Simulation summary

Formula, Space group, Functional, Remark, ΔEf [eV atom⁻¹]
InGaAl2Sb4, P222, r2SCAN+D3(BJ), doubtful: it includes the strain energy of another functional's geometry, 0.06